DFT results

formula  space group  system  functional  remark  result
Si(100)-(2×1), with one H on each dimer atom  -  band of the antisymmetric C-H stretch of CH3 bonded to C (2 modes per cell) at the reacting site after the step Si-H* + Ru(EtCp)(dmpd) → Si-Ru(EtCp)* + Hdmpd (dmpd = 2,4-dimethylpentadienyl), 1.2 nm² cell  DFT-PBEsol  not checked against measurements; the product may have lower forms; rough, from few k-points  infrared band strength per cell, summed over the two in-plane axes 37 km/mol
bare Ir(111)  -  band of the scissor of NH2 bonded to two Ir (2 modes per cell) at the reacting site after the step N2H4 → NH2* + NH2* (N2H4 dissociates at its N-N bond), 1.0 nm² cell  rev-vdW-DF2  such values missed their lab check in r2SCAN+rVV10; the product may have lower forms  ω_harm (intensity-weighted mean) 1480 cm^-1
Ga-Zn-O in the amorphous phase (Ga:Zn at. ratio 1:2)  -  O atom (bonded to 1 Ga and 2 Zn; 3.30 Å from the defect) at an O vacancy (charge 0; the missing O was bonded to 1 Ga and 3 Zn; nearest metals Zn at 1.6 Å, Zn at 1.7 Å, Ga at 1.8 Å, Zn at 2.3 Å and Zn at 3.5 Å)  DFT-r2SCAN  such values missed their lab check; a learned potential made the glass  ¹⁷O C_Q 5.60 MHz; asymmetry parameter of the nuclear quadrupole interaction 0.20
yttrium aluminum garnet (YAG)  -  B at an interstitial site  DFT-r2SCAN  this charge state isn't settled  closest boron–oxygen distance, charge state -2 1.49 angstrom; closest boron–oxygen distance, charge state -3 1.55 angstrom
clean (110) surface of molybdenum  -  surface Mo atom (bonded to 10 Mo, and to Cl and Al of the adsorbate; 0.1 Å above the adsorbate-free surface's top heavy atom) beside intact adsorbed AlMeCl2, coverage 0.89 per nm²  r2SCAN+rVV10  at best metastable, as a reacted form is lower  shortest Mo–Mo bond length 2.69 angstrom; maximum Mo–Mo bond length 3.16 angstrom; bond length between surface Mo and adsorbate Cl 2.54 angstrom; bond length between surface Mo and adsorbate Al 2.95 angstrom
amorphous multicomponent oxide with In, Ga and Zn cations in a mole ratio of 1:1:4  -  Zn atom (bonded to 4 O; 3.81 Å from the defect) at interstitial H (charge +1; as a hydroxyl; nearest metals Zn at 2.4 Å, Zn at 2.4 Å, Zn at 2.5 Å, Zn at 2.7 Å and In at 2.7 Å)  HSE06 on r2SCAN geometries  such values missed their lab check; a learned potential made the glass  electric quadrupole interaction constant C_Q(⁶⁷Zn) 20.1 MHz
surface reaction SiH3CH3(a) → SiH2CH3(a) + H(a) on the Si termination of hexagonal MoSi2(10-11)  -  -  harmonic transition-state theory on optB88-vdW//rev-vdW-DF2  the same calculation in rev-vdW-DF2 missed its lab check on barriers  log10(kf/s⁻¹) at 200 °C 6.0; log10(kf/s⁻¹) at 300 °C 7.0; log10(kf/s⁻¹) at 400 °C 7.7; 300 °C reverse rate constant per site at unit coverages, log10(k/s⁻¹) 0.8; log10 of the reactive sticking coefficient at 300 °C -4.6
a-HfO2 on a-SiO2  -  Hf atom (bonded to 4 O at 1.95 to 2.09 Å and 2 F at 2.11 to 2.24 Å; bonded to the added F; 0.6 Å into the amorphous HfO2 from the interface) at an O vacancy with added 2 F (charge 0; 0.8 Å into the amorphous HfO2 from the interface) in a stack  HSE06 ΔSCF  atoms' shifts narrowly missed their lab check; one small model of the interface; includes a wider rearrangement of the stack; the frozen core made Hf's shifts 21% too large in test molecules  Hf 4f BE shift vs. the same atom without the defect 0.65 eV
amorphous multicomponent oxide with In, Ga and Zn cations in a mole ratio of 5:1:3  -  O atom (bonded to 1 In, 1 Ga and 1 Zn at 1.84 to 2.33 Å), defect-free, quenched sample 5  LAK on r2SCAN geometries  such values missed their lab check; a learned potential made the glass  ¹⁷O C_Q 3.60 MHz
V atom occupying the Zr lattice site in an unsupported 1T-ZrSe2 monolayer  -  -  r2SCAN+rVV10 with spin–orbit coupling  depends on the cell's size; such values missed their lab check  (2+/0) charge transition level above the VBM -0.60 eV; (2+/0) charge transition level below the CBM 1.29 eV; (+2/0) charge transition level relative to the vacuum level -6.43 eV
reaction Ru(dmbd)(CO)3* → Ru(CH3C(CH2)C(CH2)CH2)(CO)3* + H* on Al-terminated RuAl(100) precovered with 1.2 dmbd per nm²  -  1.61 nm² cell, dmbd: 2,3-dimethylbutadiene  RPBE//rev-vdW-DF2  the barrier may be far too high, as the path may not begin at the reactant's lowest pose; it binds differently on the clean surface  ΔEa,app (covered − clean), with gas-phase reference states 0.96 eV
Ge(111) capped by a monolayer of H, one on each topmost Ge  -  etch step (*Ge)GeBr3 + H(g) → *Ge• + GeHBr3(g) (H• breaking the last Ge-Ge back bond), 1.25 nm² cell  RPBE//r2SCAN+rVV10  not checked against measurements  reaction energy at infinite separation of both reactants and products -1.43 eV; energy of reaction from the isolated reactants to the adsorbed products, without desorption -1.17 eV; energy to desorb the gaseous product -0.25 eV
α-quartz SiO2(0001) with 9.7 geminal silanols per nm²  -  band of the antisymmetric Si-O stretch of OH bonded to Si (mixed with the bend of OH bonded to Si; 2 modes per cell) at the reacting site before the step O-H* + HfCl4 → O-HfCl3* + HCl, 1.4 nm² cell  DFT-PBEsol  such values missed their lab check in r2SCAN+rVV10  ω_harm (intensity-weighted mean) 948 cm^-1
a-InGaZnO4 with 6.9 surface OH sites per nm²  -  band of the symmetric C-H stretch of CH2 bonded to C and Zn (one mode per cell) at the reacting site after the step O-H* + ZnEt2 → O-ZnEt* + C2H6, 1.2 nm² cell  DFT-PBEsol  not checked against measurements; one small patch, and a learned potential made the glass; the product may have lower forms; rough, from few k-points  infrared band strength per cell, summed over the two in-plane axes 6.3 km/mol
amorphous multicomponent oxide with In, Ga and Zn cations in a mole ratio of 3:1:1  -  O atom (bonded to 1 In, 1 Ga and 1 Zn at 1.82 to 2.17 Å), defect-free, quenched sample 6  r2SCAN with semicore states  such values missed their lab check; a learned potential made the glass  ¹⁷O C_Q 4.74 MHz
surface reaction TaI5* → TaI4* + I* on silicon-terminated TaSi2(10-12) precovered with 6.5 CH3/nm²  -  1.53 nm² cell  harmonic transition-state theory on r2SCAN+rVV10//rev-vdW-DF2  the same calculation in rev-vdW-DF2 missed its lab check on clean surfaces' barriers; the surface itself rearranges; an adsorbed state may be short-lived; may be too fast, as any rise to the separated fragments isn't counted  log10(kf/s⁻¹) at 200 °C 10.5; log10(kf/s⁻¹) at 300 °C 10.8; log10(kf/s⁻¹) at 400 °C 11.1
a-Zr2Al2O7  -  reaction Al-O + H2 → Al-H + H-O of one molecule with one Al-O bond, at one 1.86 Å bond picked for a low transition state, with the attacked Al bonded to 5 O, and the leaving O to 2 Al and 2 Zr at angles of 90°, 132° and 140° to the bond  r2SCAN on r2SCAN+rVV10 geometries  not checked against measurements; a learned potential made the glass; the search is unsure in glasses with a metal  E(pre-reaction complex) − E(empty glass) − E(free molecule) 1.05 eV
reaction N2H4* → 2 NH2* on Ru(0001) precovered with 1.9 chd per nm²  -  1.59 nm² cell, chd: 1,3-cyclohexadiene  r2SCAN+rVV10//rev-vdW-DF2  the same calculation in rev-vdW-DF2 missed its lab check on clean surfaces' barriers  activation energy from the adsorbed reactant 0.34 eV; reverse barrier height, Eb,rev, from products at infinite separation on the surface 2.35 eV
hafnium oxide (HfO2)  Pca2_1  O-site F next to Hf-site La, in its lowest form at each charge  DFT-HSE06  not checked against measurements  relaxation volume in charge state -2 with the Fermi level at the valence band maximum 16.3 Å³; relaxation volume of the defect with charge -2, electron chemical potential at the CBM 13.5 Å³; strain derivative of the defect formation energy, dE_f/dε, for biaxial tension in the (001) plane, q = -2, EF at the VBM -202 meV/%; slope of defect formation energy vs. tensile strain, uniaxial stress along [100], charge -2, Fermi level at the valence band edge -47 meV/%
bare (0001) surface of hexagonal La2O3  -  reaction La* + TaCl5(g) → [1 Ta in La's place, with 2 Cl adsorbed]* + LaCl3(g) at a top La atom (originally bonded to 6 O), 1.20 nm² cell  RPBE//r2SCAN+rVV10  not checked against measurements  energy of reaction for the conversion -2.81 eV
In-Ga-O in the amorphous phase (In:Ga at. ratio 2:1)  -  O atom (neighbours Ga at 1.89 Å (which has 6 O), In at 2.23 Å (6 O), In at 2.26 Å (6 O), In at 2.28 Å (4 O); 3.51 Å from the defect) at an O vacancy (charge 0; the missing O was bonded to 2 In and 2 Ga; nearest metals In at 1.7 Å, Ga at 1.7 Å, In at 2.1 Å, Ga at 2.9 Å and Ga at 3.6 Å)  DFT-r2SCAN  such values missed their lab check; a learned potential made the glass; includes a lasting rearrangement of the glass; the sign means little, as η is near 1  ¹⁷O C_Q -1.84 MHz; asymmetry parameter of the nuclear quadrupole interaction 0.95
zinc-blende InP  F-43m  P on In's site next to P on In's site, charge -1, spin 1/2, about C1 symmetry, nucleus: P with 2 P at 2.23 to 2.24 Å, part of the defect and with the most spin  r2SCAN on HSE06 geometries  this charge is never the stable one; the isotropic part lacks core polarization  ³¹P Fermi contact hyperfine constant 623 MHz; ³¹P anisotropic hyperfine coupling constant b (A∥ = a + 2b) 135 MHz
O vacancy near the interface of SiO2 on Si0.25Ge0.75(001) at its own lattice constant  -  1.4 Å into the amorphous SiO2 from interface 1, total charge 0, reaction: Si-Si + H2 → Si-H + H-Si  DFT-HSE06  one path at one site in one model; the products have a lower arrangement; not checked against measurements  activation energy of the reverse reaction 1.83 eV
clean (100) surface of MgO  -  one impact of a neutral 25 eV H atom, incident along the normal, on a line that passes 1.09 Å from O at the top and 1.11 Å from Mg at the top, slab at 0 K, at the moment of the greatest force on the projectile  HSE06 on r2SCAN geometries  not checked against measurements; one trajectory, not a mean  E_pot − E_pot(slab at rest, projectile at ∞) 16.99 eV
SnS-type GeS monolayer, uncharged 180° domain wall  -  at +2% strain along the armchair axis with the other axis held, started on a row with an upper metal, two walls per 6 cells  DFT-PBEsol  not checked against measurements; the wall may be at a saddle, and functionals differ widely  domain wall energy (negative if stripe domains are favored) 77.71 meV/Å; polar displacement ratio u_max/u0 (peak between walls over uniform layer) 0.96
AlN (0001) face with adsorbed fluorine (F/top-layer Al atomic ratio = 0.75)  -  surface Al atom (bonded to F and 3 N; 1.7 Å below the adsorbate-free surface's top heavy atom; one of 2 alike) beside intact adsorbed ZrCl4, coverage 1.00 per nm²  r2SCAN+rVV10  the slab has an unscreened polarization field; a bond of the surface opens  Al–F bond length 1.65 angstrom; minimum bond distance r_min(Al–N) 1.91 angstrom; longest Al-N bond distance 1.92 angstrom
theta-alumina  -  Fe at an interstitial site, in the lowest form on its migration path  DFT-PBEsol  a rival form or path lies close; the supercell may bias an open shell's anisotropy; not checked against measurements  minimum eigenvalue of the elastic dipole tensor P(q = +3), electron chemical potential at the VBM (positive for a defect that expands the host) 12.5 eV; intermediate principal value of the elastic dipole tensor (positive = expansive) for charge state +3, Fermi level at the VBM 17.7 eV; highest principal component of the elastic dipole tensor, P_max (charge state +3, Fermi level at the valence band maximum, positive for expansion of the host) 27.3 eV
the reaction O2* → 2 O* on Rh(111) precovered with 1.9 (MeCp) per nm²  -  1.57 nm² cell  harmonic transition-state theory on rev-vdW-DF2  this method missed its lab check on clean surfaces' barriers; any barrier to entering the layer is left out  log10 of the reactive sticking probability at 300 °C, assuming no blocking by the layer 0.0
monoclinic ZrO2  P21/c  Mn on Zr's site, charge 0, spin 3/2, about C1 symmetry, nucleus: Mn with 6 O at 1.84 to 2.16 Å, part of the defect and with the most spin  r2SCAN on HSE06 geometries  -  integrated spin magnetization in the atom's Voronoi volume 2.927 electrons
ScF3(100) surface at a six-coordinate site  -  reaction Sc* + F* + SiI4(g) → ScI* + SiFI3(g) at a top Sc atom (originally bonded to 6 F), 1.62 nm² cell  rev-vdW-DF2//r2SCAN+rVV10  not checked against measurements  reaction energy of the ligand uptake step -0.20 eV
excess fluorine atom in a-Ir45Ta55  -  mean over cells, at the most stable site  DFT-r2SCAN  a most stable site has a host atom moved to another place, and a lower one may have been missed; a learned potential made the glass  distance from F to the nearest host atom 2.11 angstrom; CN(F) 3.3
amorphous multicomponent oxide with In, Ga and Zn cations in a mole ratio of 1:3:6  -  Zn atom (bonded to 4 O and 1 H; to 5 O without the defect; 1.87 Å from the defect) at an O vacancy holding one H (charge -1; as H on metal; the missing O was bonded to 2 Ga and 2 Zn; nearest metals Zn at 1.8 Å, Zn at 2.2 Å, Ga at 2.7 Å, Ga at 3.1 Å and Ga at 3.4 Å)  HSE06 on r2SCAN geometries  such values missed their lab check; a learned potential made the glass; it may ionize in a larger cell; metals trap two of the electrons, and in HSE06 such forms are almost never as stable as charge +1; the sign means little, as η is near 1  electric quadrupole interaction constant C_Q(⁶⁷Zn) -14.8 MHz